formula  symmetry  method  result
PaFr₂Br₆  Fm3̄m, #225  HSE06  computed energy gap 3.31 eV
Al₂IrTi₃N  Fd3̄m, #227  r²SCAN  avg. Bader vol. (Ti) 10.5 Å3; avg. Bader vol. (Ir) 32.3 Å3; avg. Bader vol. (Al) 9.2 Å3; avg. Bader vol. (N) 12.1 Å3